FeMgF₆ (space group P4₂nm), metal: Li, role: cathode, start: crystal; r²SCAN+U; capacity for Li down to 1.5 V 552 mAh/g; change of volume with Li down to 1.5 V 10 %